Calculated properties

CdNaCsS₂(116) surface (space group I4̄m2); r²SCAN; surface energy σ: 0.32 J/m²
Rb2KGdI6 (space group C2), (130) surface; r2SCAN+rVV10; surface energy σ: 0.22 J/m²
GaZnAgSe₃ (space group C222₁); r²SCAN; shear modulus: 22 GPa; Young's modulus E: 59 GPa
Nb3Mo13 (space group Pm-3m); r²SCAN; total magnetic moment per atom: 0.00 μB/atom